DFT results

* ordered Hf₀.₅Zr₁.₅Co₂Zn (C2, monoclinic): WC (remark: doubtful: it includes the strain energy of another functional's geometry) energy of mixing from Hf2Co2Zn and Zr2Co2Zn in the Immm structure 0.531 meV/atom